Relaxed structures from a DFT study of an ordered monolayer of the phosphonic acid C10H6F17O3P (R-PO(OH)2 → RPO3H* + ½ H2, R = 1H,1H,2H,2H-perfluorodecyl) on bare θ-TaN(0001), ending in Ta

They can include metastable forms, forms that only their symmetry keeps from distorting, and reference structures, such as a clean host or a free molecule. Many lattices were held, and may come from another functional. Learned potentials proposed many of the starting structures, and made any amorphous part.

A slab (20 C, 34 F, 10 H, 21 N, 6 O, 2 P and 28 Ta atoms), relaxed in rev-vdW-DF2 with the first 21 atoms held:
121
Lattice="-10.1499 2.93 0 -2.5375 -4.395 0 0 0 42" pbc="T T F"
Ta -5.075 -2.93 1
Ta -7.612 -1.465 1
Ta -2.538 -1.465 1
Ta -10.15 0 1
Ta -5.075 0 1
Ta 0 0 1
Ta -7.612 1.465 1
N -6.767 -2.93 2.44
N -1.692 -2.93 2.44
N -9.304 -1.465 2.44
N -4.229 -1.465 2.44
N -6.767 0 2.44
N -1.692 0 2.44
N -9.304 1.465 2.44
Ta -5.075 -2.93 3.88
Ta -7.612 -1.465 3.88
Ta -2.538 -1.465 3.88
Ta -10.15 0 3.88
Ta -5.075 0 3.88
Ta 0 0 3.88
Ta -7.612 1.465 3.88
N -6.768 -2.931 5.33
N -1.692 -2.931 5.329
N -9.301 -1.461 5.326
N -4.229 -1.465 5.33
N -6.763 -0.003 5.327
N -1.693 -0.002 5.328
N -9.308 1.464 5.324
Ta -5.078 -2.931 6.784
Ta -7.609 -1.466 6.785
Ta -2.541 -1.468 6.787
Ta -10.151 0.002 6.784
Ta -5.072 -0.003 6.789
Ta -0.002 -0.001 6.78
Ta -7.61 1.465 6.767
N -6.773 -2.926 8.218
N -1.694 -2.926 8.221
N -9.293 -1.459 8.2
N -4.236 -1.469 8.223
N -6.764 -0.004 8.202
N -1.702 -0.008 8.207
N -9.308 1.462 8.202
Ta -7.579 1.476 9.588
Ta -5.083 -2.949 9.697
Ta -2.546 -1.482 9.738
Ta -10.141 -0.015 9.728
Ta -10.155 2.914 9.679
Ta -7.624 -1.444 9.761
Ta -5.095 0.018 9.761
O -2.848 -4.039 11.774
O -5.122 -2.786 11.772
O -7.338 -1.502 11.821
O -2.253 -1.405 11.836
O -5.122 -0.22 11.801
O -10.588 -0.336 11.904
P -10.809 1.399 11.852
H -3.609 -3.439 12.027
H -11.515 -0.732 12.033
P -5.86 -1.502 12.288
H -8.167 1.705 12.868
C -10.223 1.518 13.604
H -8.52 0.161 13.658
C -8.721 1.244 13.71
H -0.323 -0.414 13.989
C -5.823 -1.551 14.069
H -3.683 -1.033 14.164
H -10.8 0.768 14.162
H -6.481 -2.373 14.397
H -6.284 -0.61 14.403
H -4.048 -2.723 14.615
C -4.413 -1.685 14.674
F -6.671 1.781 14.718
C -8.039 1.824 14.938
F -10.912 -1.238 15.107
C -4.518 -1.275 16.132
F -7.923 -0.2 16.126
F -4.886 0.058 16.188
C -8.334 1.096 16.286
F -2.271 -0.596 16.449
F -9.693 1.096 16.472
F -5.522 -2.006 16.73
F -2.778 -2.713 16.885
C -3.224 -1.423 16.993
F -8.912 -2.368 17.308
C -7.673 1.713 17.575
F -10.89 -1.535 17.867
C -3.433 -1.079 18.512
F -6.937 -0.331 18.54
F -3.903 0.201 18.596
C -7.686 0.771 18.832
F -1.165 -0.438 18.934
F -4.378 -1.939 18.99
F -8.977 0.387 19.066
F -1.786 -2.493 19.499
C -2.18 -1.188 19.452
F -8.357 -2.582 19.896
C -7.105 1.423 20.142
F -10.386 -1.873 20.451
C -2.487 -0.694 20.921
F -2.681 0.656 20.891
F -6.433 -0.685 21.061
F -3.632 -1.299 21.349
C -7.095 0.463 21.387
F -10.332 2.425 21.491
F -8.39 0.155 21.699
C -1.363 -0.998 21.969
F -11.402 0.58 22.121
F -5.083 1.249 22.41
C -6.41 1.057 22.665
F -9.517 -2.137 22.97
F -4.1 -3.398 23.279
C -1.624 -0.362 23.381
F -5.959 -1.058 23.726
F -2.867 -0.718 23.819
C -6.504 0.158 23.944
F -9.497 2.488 24.128
F -7.785 0 24.338
C -0.604 -0.781 24.49
F -10.803 0.823 24.732
F -5.819 0.768 24.936
F -0.92 -0.123 25.628

A slab (20 C, 34 F, 10 H, 21 N, 6 O, 2 P and 28 Ta atoms), relaxed in rev-vdW-DF2 with the first 21 atoms held:
121
Lattice="-10.1499 2.93 0 -2.5375 -4.395 0 0 0 42" pbc="T T F"
Ta -5.075 -2.93 1
Ta -7.612 -1.465 1
Ta -2.538 -1.465 1
Ta -10.15 0 1
Ta -5.075 0 1
Ta 0 0 1
Ta -7.612 1.465 1
N -6.767 -2.93 2.44
N -1.692 -2.93 2.44
N -9.304 -1.465 2.44
N -4.229 -1.465 2.44
N -6.767 0 2.44
N -1.692 0 2.44
N -9.304 1.465 2.44
Ta -5.075 -2.93 3.88
Ta -7.612 -1.465 3.88
Ta -2.538 -1.465 3.88
Ta -10.15 0 3.88
Ta -5.075 0 3.88
Ta 0 0 3.88
Ta -7.612 1.465 3.88
N -6.764 -2.935 5.326
N -1.693 -2.931 5.33
N -9.308 -1.464 5.324
N -4.228 -1.466 5.329
N -6.764 0.002 5.324
N -1.69 0 5.33
N -9.308 1.465 5.33
Ta -5.072 -2.933 6.786
Ta -7.611 -1.467 6.768
Ta -2.536 -1.466 6.787
Ta -10.156 0 6.787
Ta -5.07 -0.002 6.783
Ta 0 0 6.792
Ta -7.616 1.466 6.775
N -6.761 -2.941 8.199
N -9.311 -1.465 8.193
N -4.23 -1.468 8.218
N -11.841 -0.003 8.222
N -6.763 0.01 8.188
N -1.693 0.002 8.216
N -9.305 1.46 8.22
Ta -7.612 -1.461 9.595
Ta -5.066 -2.933 9.726
Ta -2.547 -1.472 9.68
Ta -10.111 -0.013 9.728
Ta -5.096 0.014 9.745
Ta -0.007 -0.007 9.74
Ta -7.6 1.446 9.673
O -5.096 -3.134 11.907
O -9.924 0.095 11.931
O -4.936 0.11 11.856
O -10.154 2.743 11.876
O -7.829 1.622 12.042
H -10.056 -1.822 12.114
O -2.793 -1.293 12.113
H -3.455 -2.043 12.172
P -3.511 0.167 12.399
P -9.436 1.482 12.368
H -6.843 -3.066 14.223
C -3.737 0.382 14.174
C -9.55 1.565 14.166
H -10.583 1.255 14.402
H -9.471 2.637 14.409
H -4.199 -3.398 14.545
H -4.419 -0.406 14.529
H -7.513 1.075 14.807
H -8.626 -0.317 14.854
C -2.484 0.464 15.049
C -8.55 0.771 15.019
H -2.126 -0.543 15.312
F -5.564 -1.844 16.062
C -5.349 -3.189 16.338
C -8.878 1.068 16.479
F -8.981 2.439 16.633
F -3.103 -2.711 16.843
F -10.109 0.521 16.783
F -3.975 0.723 16.879
F -6.616 1.023 17.159
C -4.219 -3.291 17.404
F -7.845 -0.789 17.548
C -7.851 0.579 17.548
F -1.44 -0.228 17.599
F -4.586 -1.287 18.622
C -4.483 -2.635 18.804
F -10.644 -1.935 18.989
C -8.144 1.096 19.005
F -5.664 -3.107 19.291
F -2.166 -2.543 19.323
F -9.403 0.685 19.34
F -5.881 0.943 19.764
C -3.358 -2.927 19.865
F -0.792 0.124 20.102
C -7.155 0.62 20.132
F -7.253 -0.735 20.256
F -3.47 -0.846 21
C -3.537 -2.186 21.243
F -9.798 -1.753 21.386
C -7.445 1.296 21.526
F -4.763 -2.491 21.764
F -11.382 0.649 21.769
F -8.743 1.052 21.865
C -2.448 -2.56 22.31
F -5.253 1.178 22.45
F -2.517 -3.903 22.557
C -6.544 0.823 22.717
F -6.615 -0.535 22.83
F -3.285 -0.657 23.544
C -2.547 -1.794 23.698
F -9.693 -1.607 23.975
F -1.282 -1.456 24.072
C -6.969 1.44 24.101
F -8.143 0.868 24.494
F -4.414 -2.99 24.6
C -3.162 -2.579 24.897
F -7.326 -2.505 25.015
F -2.399 -3.642 25.227
C -5.938 1.227 25.257
F -5.665 -0.087 25.417
F -3.221 -1.749 25.962
F -6.478 1.704 26.4

A slab (20 C, 34 F, 10 H, 21 N, 6 O, 2 P and 28 Ta atoms), relaxed in rev-vdW-DF2 with the first 21 atoms held:
121
Lattice="-10.1499 2.93 0 -2.5375 -4.395 0 0 0 42" pbc="T T F"
Ta -5.075 -2.93 1
Ta -7.612 -1.465 1
Ta -2.538 -1.465 1
Ta -10.15 0 1
Ta -5.075 0 1
Ta 0 0 1
Ta -7.612 1.465 1
N -6.767 -2.93 2.44
N -1.692 -2.93 2.44
N -9.304 -1.465 2.44
N -4.229 -1.465 2.44
N -6.767 0 2.44
N -1.692 0 2.44
N -9.304 1.465 2.44
Ta -5.075 -2.93 3.88
Ta -7.612 -1.465 3.88
Ta -2.538 -1.465 3.88
Ta -10.15 0 3.88
Ta -5.075 0 3.88
Ta 0 0 3.88
Ta -7.612 1.465 3.88
N -6.772 -2.929 5.326
N -9.306 -1.466 5.331
N -4.23 -1.461 5.324
N -11.839 -0.003 5.328
N -6.769 0 5.331
N -1.687 -0.001 5.323
N -9.303 1.463 5.331
Ta -5.076 -2.927 6.766
Ta -7.619 -1.464 6.786
Ta -2.534 -1.466 6.769
Ta -10.149 -0.004 6.792
Ta -5.08 0.004 6.785
Ta -7.615 1.463 6.796
Ta -10.145 2.924 6.785
N -6.777 -2.926 8.2
N -9.31 -1.478 8.224
N -4.226 -1.454 8.186
N -11.84 -0.005 8.213
N -6.769 -0.001 8.228
N -1.685 0.003 8.184
N -9.308 1.459 8.226
Ta -5.059 -2.912 9.6
Ta -2.533 -1.441 9.632
Ta -2.567 -4.36 9.744
Ta -7.602 -1.485 9.694
Ta -10.168 0.001 9.733
Ta -7.623 1.427 9.74
Ta -5.041 0 9.751
H -3.136 -1.647 11.743
O -12.511 -1.417 11.841
O -10.166 -0.141 11.878
O -5.114 0.257 11.862
O -7.492 1.326 11.89
O -7.955 -1.587 12.042
H -8.696 -0.889 12.134
H -1.637 -0.835 12.425
P -11.607 -0.314 12.422
P -6.05 1.331 12.408
C -2.338 -1.671 12.556
H -4.06 -0.943 13.628
C -3.175 -1.56 13.841
O -11.365 -0.786 13.945
H -3.553 -2.543 14.153
C -5.893 1.144 14.194
H -12.064 -1.393 14.263
H -6.154 0.092 14.407
H -4.805 1.239 14.359
H -9.145 -1.263 14.815
F -1.081 -1.072 14.989
C -2.461 -0.9 15.015
F -2.656 0.473 14.962
C -9.188 -2.315 15.134
H -7.709 1.799 15.196
F -4.36 -1.433 16.292
F -2.578 -2.759 16.439
C -2.991 -1.453 16.376
C -8.582 -2.404 16.522
F -7.292 -1.903 16.493
F -5.962 0.673 16.915
F -9.262 -0.286 17.328
F -10.704 -1.966 17.495
C -9.38 -1.622 17.612
F -2.903 0.595 17.592
C -2.578 -0.723 17.702
F -1.224 -0.854 17.857
F -3.096 -2.656 18.942
F -4.62 -1.028 18.895
C -3.286 -1.31 18.975
C -8.923 -1.907 19.088
F -7.573 -1.707 19.163
F -6.659 1.18 19.36
F -9.345 0.285 19.923
F -10.976 -1.225 20.066
C -9.629 -1.025 20.178
F -2.189 0.447 20.17
C -2.736 -0.782 20.357
F -1.76 -1.633 20.779
F -4.503 0.515 21.262
F -4.662 -1.684 21.489
C -3.8 -0.631 21.5
C -9.199 -1.352 21.658
F -7.86 -1.116 21.775
F -6.914 1.724 21.901
F -9.827 0.81 22.471
F -11.275 -0.869 22.71
C -9.955 -0.519 22.753
C -3.155 -0.546 22.932
F -1.979 0.147 22.879
F -2.901 -1.813 23.363
F -6.649 -2.917 23.794
F -5.309 -0.363 23.963
C -4.057 0.146 24.002
C -9.441 -0.74 24.215
F -8.167 -0.264 24.313
F -9.445 -2.073 24.507
F -10.371 1.304 25.087
F -3.532 -0.076 25.226
C -10.29 -0.025 25.321
F -11.536 -0.538 25.386
F -9.68 -0.22 26.511

A slab (20 C, 34 F, 10 H, 21 N, 6 O, 2 P and 28 Ta atoms), relaxed in rev-vdW-DF2 with the first 21 atoms held:
121
Lattice="-10.1499 2.93 0 -2.5375 -4.395 0 0 0 42" pbc="T T F"
Ta -5.075 -2.93 1
Ta -7.612 -1.465 1
Ta -2.538 -1.465 1
Ta -10.15 0 1
Ta -5.075 0 1
Ta 0 0 1
Ta -7.612 1.465 1
N -6.767 -2.93 2.44
N -1.692 -2.93 2.44
N -9.304 -1.465 2.44
N -4.229 -1.465 2.44
N -6.767 0 2.44
N -1.692 0 2.44
N -9.304 1.465 2.44
Ta -5.075 -2.93 3.88
Ta -7.612 -1.465 3.88
Ta -2.538 -1.465 3.88
Ta -10.15 0 3.88
Ta -5.075 0 3.88
Ta 0 0 3.88
Ta -7.612 1.465 3.88
N -6.771 -2.931 5.331
N -1.691 -2.929 5.327
N -9.303 -1.466 5.329
N -4.229 -1.461 5.328
N -6.766 -0.002 5.332
N -1.692 -0.003 5.324
N -9.302 1.463 5.326
Ta -5.077 -2.929 6.774
Ta -7.615 -1.467 6.792
Ta -2.536 -1.465 6.781
Ta -10.149 -0.001 6.781
Ta -5.076 0 6.792
Ta -7.61 1.464 6.781
Ta -10.148 2.927 6.772
N -6.777 -2.933 8.229
N -1.696 -2.927 8.215
N -9.305 -1.459 8.212
N -4.219 -1.453 8.204
N -6.771 -0.008 8.226
N -1.686 -0.014 8.19
N -9.307 1.461 8.195
Ta -5.039 -2.942 9.597
Ta -2.552 -4.389 9.666
Ta -2.558 -1.486 9.744
Ta -10.157 0.017 9.717
Ta -7.632 1.468 9.696
Ta -7.614 -1.429 9.752
Ta -5.087 -0.037 9.76
H -6.583 -2.945 10.7
O -5.431 0.008 11.84
O -10.274 0.079 11.847
O -7.635 1.383 11.782
O -2.506 -1.788 11.895
O -12.351 -1.445 11.903
O -7.686 -1.188 11.858
H -9.115 2.219 12.036
P -11.724 0.025 12.342
P -6.908 0.075 12.29
C -11.788 -0.199 14.126
C -6.88 0.333 14.074
H -6.215 1.211 14.165
H -11.448 -1.237 14.286
H -2.71 -3.095 14.387
H -7.879 0.67 14.389
H -5.631 -1.434 14.474
H -9.911 0.696 14.8
H -1.183 -1.161 14.993
C -6.397 -0.815 14.968
C -10.985 0.726 15.043
H -7.234 -1.474 15.244
F -4.463 0.142 15.956
C -5.769 -0.233 16.233
F -10.826 -1.128 16.508
C -11.187 0.208 16.462
F -6.432 0.918 16.614
F -2.377 -2.607 16.776
F -5.059 -2.313 17.098
F -0.456 -0.671 17.421
F -9.067 0.652 17.387
C -5.774 -1.201 17.456
C -10.397 0.922 17.582
F -7.075 -1.57 17.672
F -3.936 -0.163 18.558
C -5.204 -0.613 18.797
F -11.558 -0.624 19.013
C -10.832 0.529 19.055
F -5.995 0.437 19.16
F -1.483 -1.404 19.524
F -4.327 -2.66 19.646
F -9.055 -0.875 19.786
C -5.146 -1.626 19.999
F -8.766 1.322 19.964
C -9.669 0.309 20.081
F -6.407 -2.103 20.217
F -3.333 -0.588 21.156
C -4.616 -1.006 21.349
F -11.328 -0.463 21.633
C -10.182 0.276 21.57
F -5.381 0.073 21.673
F -10.46 1.557 21.95
F -3.949 -3.132 22.219
F -7.916 0.166 22.293
F -9.13 -1.69 22.414
C -4.633 -2.004 22.566
C -9.152 -0.334 22.58
F -5.931 -2.335 22.839
F -2.676 -1.155 23.647
C -3.991 -1.438 23.878
C -9.474 -0.012 24.078
F -4.634 -0.29 24.237
F -10.793 -0.271 24.316
F -9.229 1.31 24.307
F -3.393 -3.562 24.845
F -7.318 -0.632 24.906
C -4.035 -2.405 25.111
F -8.912 -2.142 25.062
C -8.638 -0.821 25.121
F -5.305 -2.682 25.476
F -3.413 -1.791 26.144
F -8.947 -0.372 26.358

A slab (10 C, 17 F, 5 H, 12 N, 3 O, 1 P and 16 Ta atoms), relaxed in rev-vdW-DF2 with the first 12 atoms held:
64
Lattice="-5.0749 2.93 0 -2.5375 -4.395 0 0 0 42" pbc="T T F"
Ta -2.538 -1.465 1
Ta -5.075 0 1
Ta 0 0 1
Ta -2.538 1.465 1
N -1.692 -2.93 2.44
N -4.229 -1.465 2.44
N -1.692 0 2.44
N -4.229 1.465 2.44
Ta -2.538 -1.465 3.88
Ta -5.075 0 3.88
Ta 0 0 3.88
Ta -2.538 1.465 3.88
N -1.691 -2.927 5.327
N -4.228 -1.468 5.331
N -1.696 -0.001 5.329
N -4.226 1.463 5.326
Ta -2.539 -1.465 6.79
Ta -5.07 -0.003 6.779
Ta -0.002 -0.001 6.772
Ta -2.535 1.462 6.789
N -4.23 -1.47 8.225
N -6.756 0.002 8.196
N -1.704 -0.004 8.209
N -4.222 1.459 8.196
Ta -7.596 -1.468 9.601
Ta -5.093 0.001 9.68
Ta -2.574 1.482 9.743
Ta -2.503 -1.492 9.759
O -2.536 -1.3 11.877
O -2.696 1.316 11.929
H -5.186 -1.042 12.143
O -4.821 -0.113 12.065
P -3.217 -0.039 12.406
F -6.404 -1.599 14.244
C -3.091 -0.159 14.206
H -3.174 -1.237 14.417
H -2.059 0.127 14.455
H -5.111 0.584 14.634
C -4.107 0.584 15.086
C -3.736 2.015 15.38
F -4.945 -2.275 15.78
H -4.186 0.061 16.05
F -1.98 -3.249 16.314
F -0.824 -0.584 16.313
C -7.128 -1.674 16.488
C -6.697 -1.978 17.967
F -3.82 1.094 18.081
F -5.594 -1.227 18.244
F -3.309 -3.395 18.738
F -1.174 -1.187 18.852
C -0.221 -0.222 19.012
C -4.833 2.706 20.51
F -6.373 -0.773 20.671
F -4.344 1.461 20.795
F -2.052 -0.509 21.188
F -3.655 -2.918 21.474
C -0.898 0.13 21.533
C -0.546 -0.275 23.006
F -5.804 1.311 23.138
F -6.851 -1.443 23.265
F -2.733 0.302 23.8
C -1.418 0.438 24.091
F -3.655 -2.643 24.164
F -1.174 -0.131 25.289

A slab (10 C, 17 F, 5 H, 12 N, 3 O, 1 P and 16 Ta atoms), relaxed in rev-vdW-DF2 with the first 12 atoms held:
64
Lattice="5.0749 2.93 0 -5.0749 2.93 0 0 0 42" pbc="T T F"
Ta 0 0 1
Ta -2.538 1.465 1
Ta 2.537 1.465 1
Ta 0 2.93 1
N 0.846 1.465 2.44
N -1.692 2.93 2.44
N 3.383 2.93 2.44
N 0.846 4.395 2.44
Ta 0 0 3.88
Ta -2.538 1.465 3.88
Ta 2.537 1.465 3.88
Ta 0 2.93 3.88
N 0.848 1.463 5.326
N -1.696 2.93 5.331
N 3.383 2.93 5.331
N 0.848 4.397 5.326
Ta -2.537 1.465 6.789
Ta 2.539 1.466 6.79
Ta -5.073 2.93 6.782
Ta 0.001 2.93 6.769
N 0.857 1.455 8.197
N -1.702 2.929 8.219
N 3.377 2.93 8.214
N 0.856 4.406 8.196
Ta 0.025 2.93 9.574
Ta 5.033 2.932 9.719
Ta 2.509 1.493 9.772
Ta 2.508 4.365 9.77
H -1.439 2.911 10.69
O 2.231 1.294 11.836
O -5.04 2.944 11.762
O 2.211 4.551 11.843
P -3.575 2.927 12.3
H 0.202 1.846 13.989
C -3.675 2.937 14.091
H 0.658 5.094 14.354
H -2.707 2.626 14.513
C 0.977 1.386 14.626
H 1.84 2.069 14.654
F -0.825 0.579 15.939
C 0.396 1.233 16.019
F -0.73 3.315 16.001
C 0.163 2.589 16.76
F 1.352 3.267 16.777
F -3.853 3.379 16.793
F -1.562 1.815 18.212
C -0.366 2.477 18.231
F -1.408 4.627 18.249
F 0.547 1.743 18.93
C -0.579 3.834 18.989
F 0.631 4.454 19.117
F -2.526 3.335 20.285
C -1.206 3.657 20.424
F 3.572 3.083 20.599
F -0.562 2.647 21.07
C -1.108 4.93 21.327
F 0.194 5.1 21.702
F 1.839 2.424 22.329
C 3.07 1.922 22.622
F -2.151 3.556 23.025
F -1.086 1.041 23.461
C 3.642 2.72 23.838
F -0.353 5.027 24.356
F 2.691 2.801 24.794

A slab (10 C, 17 F, 5 H, 12 N, 3 O, 1 P and 16 Ta atoms), relaxed in rev-vdW-DF2 with the first 12 atoms held:
64
Lattice="-5.0749 2.93 0 -2.5375 -4.395 0 0 0 42" pbc="T T F"
Ta -2.538 -1.465 1
Ta -5.075 0 1
Ta 0 0 1
Ta -2.538 1.465 1
N -1.692 -2.93 2.44
N -4.229 -1.465 2.44
N -1.692 0 2.44
N -4.229 1.465 2.44
Ta -2.538 -1.465 3.88
Ta -5.075 0 3.88
Ta 0 0 3.88
Ta -2.538 1.465 3.88
N -1.697 -2.929 5.329
N -4.226 -1.468 5.328
N -1.694 -0.002 5.335
N -4.227 1.469 5.33
Ta -2.539 -1.466 6.789
Ta -5.075 0.002 6.769
Ta -0.004 0.001 6.785
Ta -2.536 1.463 6.786
N -1.704 -2.927 8.197
N -4.223 -1.473 8.198
N -1.691 0.005 8.237
N -4.223 1.478 8.209
Ta -5.093 -0.029 9.576
Ta -2.528 -4.365 9.741
Ta -5.061 -2.906 9.742
Ta -2.535 -1.46 9.778
H -4.317 1.323 10.658
O -2.707 -4.277 11.822
O -2.367 -1.191 11.786
O -2.377 1.371 11.828
P -1.64 0.1 12.304
H -6.111 0.837 13.997
C -1.679 0.002 14.09
H -2.738 -0.119 14.375
H -3.86 -3.441 14.514
H -4.838 1.98 14.501
C -0.836 -1.182 14.587
C -1.175 -1.477 16.035
F -5.47 -0.78 15.972
F -2.479 -1.945 16.117
F -4.025 0.818 16.517
C -5.315 0.387 16.686
F -1.11 -0.324 16.781
F -4.735 -2.139 18.18
C -5.558 0.1 18.209
F -6.842 -0.342 18.35
F -3.31 -0.513 18.702
C -4.59 -0.96 18.852
F -5.41 1.275 18.885
F -4.018 -3.458 20.387
C -4.847 -1.217 20.384
F -6.127 -1.667 20.536
F -2.593 -1.827 20.893
C -3.878 -2.267 21.039
F -4.709 -0.035 21.049
C -4.128 -2.515 22.567
F -0.717 -0.367 22.632
F -2.863 1.421 22.745
C -3.167 -3.557 23.234
F -1.886 -3.131 23.19
F -3.977 -1.342 23.246
F -3.532 -3.695 24.529

A slab (10 C, 17 F, 5 H, 15 N, 3 O, 1 P and 20 Ta atoms), relaxed in rev-vdW-DF2 with the first 15 atoms held:
71
Lattice="-7.6124 1.465 0 -2.5375 -4.395 0 0 0 42" pbc="T T F"
Ta -5.075 -2.93 1
Ta -7.612 -1.465 1
Ta -2.538 -1.465 1
Ta -5.075 0 1
Ta 0 0 1
N -6.767 -2.93 2.44
N -1.692 -2.93 2.44
N -4.229 -1.465 2.44
N -6.767 0 2.44
N -1.692 0 2.44
Ta -5.075 -2.93 3.88
Ta -7.612 -1.465 3.88
Ta -2.538 -1.465 3.88
Ta -5.075 0 3.88
Ta 0 0 3.88
N -6.767 -2.927 5.325
N -1.695 -2.93 5.334
N -4.224 -1.465 5.329
N -6.77 0.002 5.33
N -1.69 -0.004 5.334
Ta -5.069 -2.932 6.776
Ta -7.618 -1.461 6.779
Ta -2.535 -1.467 6.797
Ta -5.075 0.004 6.772
Ta -0.002 -0.001 6.796
N -6.765 -2.916 8.181
N -1.699 -2.935 8.225
N -4.225 -1.46 8.198
N -6.772 -0.002 8.21
N -1.69 -0.012 8.222
Ta -5.1 -2.906 9.629
Ta -5.068 -0.019 9.625
Ta -7.572 -1.498 9.673
Ta -2.57 -1.44 9.786
Ta -7.591 1.458 9.763
H -6.652 -1.157 11.788
O -2.274 -1.534 11.875
O -7.684 1.32 11.855
O -7.663 -1.264 12.032
P -0.845 -1.357 12.389
C -0.897 -1.204 14.182
H -6.43 1.002 14.227
F -6.028 -1.571 14.298
H -1.535 -0.321 14.357
H -1.443 -2.066 14.596
C -7.148 0.474 14.879
C -6.505 -0.82 15.352
F -4.31 0.038 15.657
H -7.302 1.101 15.77
F -4.318 -2.737 16.048
F -7.446 -1.598 16.009
C -5.318 -0.589 16.345
C -4.715 -1.865 17.028
F -2.402 -1.305 17.157
F -5.766 0.244 17.336
F -5.687 -2.453 17.779
C -3.472 -1.593 17.959
F -3.021 -3.933 18.122
F -8.33 -1.173 18.75
F -3.732 -0.523 18.76
C -3.096 -2.803 18.892
C -1.734 -2.64 19.661
F -4.088 -2.954 19.811
F -6.511 0.887 20.065
F -1.751 -1.443 20.318
F -6.652 -2.187 20.606
C -9.057 -2.303 20.711
C -7.692 -2.177 21.467
F -2.42 -3.773 21.661
F -7.648 -1.045 22.201
F -7.575 -3.239 22.296

A slab (10 C, 17 F, 5 H, 15 N, 3 O, 1 P and 20 Ta atoms), relaxed in rev-vdW-DF2 with the first 15 atoms held:
71
Lattice="-7.6124 1.465 0 -2.5375 -4.395 0 0 0 42" pbc="T T F"
Ta -5.075 -2.93 1
Ta -7.612 -1.465 1
Ta -2.538 -1.465 1
Ta -5.075 0 1
Ta 0 0 1
N -6.767 -2.93 2.44
N -1.692 -2.93 2.44
N -4.229 -1.465 2.44
N -6.767 0 2.44
N -1.692 0 2.44
Ta -5.075 -2.93 3.88
Ta -7.612 -1.465 3.88
Ta -2.538 -1.465 3.88
Ta -5.075 0 3.88
Ta 0 0 3.88
N -6.762 -2.93 5.325
N -1.697 -2.929 5.332
N -4.225 -1.469 5.331
N -6.769 0.004 5.324
N -1.693 -0.002 5.336
Ta -2.545 -4.391 6.789
Ta -5.071 -2.935 6.789
Ta -7.615 -1.461 6.769
Ta -2.536 -1.466 6.803
Ta -5.07 -0.002 6.766
N -6.767 -2.923 8.184
N -1.704 -2.938 8.225
N -4.225 -1.481 8.21
N -6.768 0.014 8.18
N -1.695 -0.002 8.24
Ta -7.603 -1.472 9.613
Ta -5.1 0.007 9.594
Ta -7.564 1.421 9.743
Ta -5.104 -2.892 9.753
Ta -2.547 -1.464 9.803
H -8.275 -2.923 10.741
O -2.772 -4.285 11.849
O -4.935 -2.954 11.777
O -2.706 -1.712 11.814
P -3.466 -2.994 12.306
H -4.669 -1.038 13.747
C -3.548 -2.919 14.094
H -4.044 -3.848 14.422
H -2.521 -2.956 14.486
C -4.296 -1.655 14.581
F -6.434 -2.716 14.715
F -6.634 0.006 15.056
H -3.628 -1.019 15.179
C -5.483 -2.024 15.447
C -6.183 -0.784 16.084
F -8.438 -1.514 16.286
F -5.077 -2.866 16.463
F -5.233 -0.09 16.785
C -7.386 -1.074 17.049
F -0.385 -0.23 17.045
F -2.605 -1.532 17.703
F -7.036 -2.052 17.928
C -7.857 0.168 17.889
C -1.61 -1.507 18.641
F -6.89 0.445 18.806
F -4.435 -3.577 19.074
F -1.575 -2.708 19.287
F -4.322 -0.583 19.442
C -1.944 -0.395 19.702
C -3.343 -0.542 20.39
F -6.373 -2.604 20.738
F -0.999 -0.429 20.685
F -3.357 -1.708 21.1
C -3.724 0.609 21.383
F -4.923 0.306 21.932
F -5.35 -3.666 22.37

A slab (10 C, 17 F, 5 H, 15 N, 3 O, 1 P and 20 Ta atoms), relaxed in rev-vdW-DF2 with the first 15 atoms held:
71
Lattice="-7.6124 1.465 0 -2.5375 -4.395 0 0 0 42" pbc="T T F"
Ta -5.075 -2.93 1
Ta -7.612 -1.465 1
Ta -2.538 -1.465 1
Ta -5.075 0 1
Ta 0 0 1
N -6.767 -2.93 2.44
N -1.692 -2.93 2.44
N -4.229 -1.465 2.44
N -6.767 0 2.44
N -1.692 0 2.44
Ta -5.075 -2.93 3.88
Ta -7.612 -1.465 3.88
Ta -2.538 -1.465 3.88
Ta -5.075 0 3.88
Ta 0 0 3.88
N -6.766 -2.932 5.335
N -9.301 -1.464 5.326
N -4.234 -1.465 5.332
N -6.763 -0.002 5.33
N -1.694 0.004 5.328
Ta -10.147 -2.928 6.771
Ta -5.079 -2.927 6.795
Ta -7.607 -1.468 6.784
Ta -2.54 -1.459 6.774
Ta -5.075 -0.003 6.794
N -6.769 -2.939 8.232
N -1.686 -2.92 8.183
N -4.239 -1.467 8.217
N -6.765 -0.008 8.209
N -1.69 0.009 8.191
Ta -2.513 -1.48 9.629
Ta -0.013 0.001 9.62
Ta -7.656 -1.43 9.699
Ta -5.092 0.016 9.742
Ta -5.025 -2.949 9.77
O -5.248 -3.019 11.889
O -5.092 0.262 11.931
O -7.368 -1.596 12.036
H -6.737 -0.825 12.131
P -6.676 -3.036 12.419
C -6.588 -3.123 14.219
H -6.197 0.777 14.306
H -3.448 0.369 14.414
F -8.748 -1.009 14.537
H -5.981 -2.276 14.579
C -7.936 -3.227 14.958
C -8.412 -1.902 15.529
F -3.031 -4.147 15.753
H -5.3 0.471 15.804
F -3.095 -1.453 16.141
F -7.398 -1.311 16.266
C -9.64 -2.088 16.479
C -2.622 -2.263 17.142
F -4.875 -2.985 17.437
F -9.246 -2.945 17.47
F -1.628 -1.611 17.809
F -4.45 -0.222 18.093
C -3.803 -2.525 18.154
F -6.618 -1.521 18.914
C -4.252 -1.256 18.967
F -3.422 -3.474 19.052
C -5.576 -1.451 19.792
F -3.248 -0.927 19.825
F -5.821 0.895 20.16
F -5.498 -2.624 20.486
F -8.274 -0.31 20.639
C -5.869 -0.303 20.817
C -7.261 -0.384 21.529
F -4.921 -0.32 21.794
F -7.373 -1.532 22.23
F -7.359 0.661 22.38
